{"compound": "Zn3Mg2S5", "space_group": "R3m", "system": "+1.5% biaxial strain in the (0001) plane", "method": "PBEsol", "electron effective mass m* [m0]": 0.19}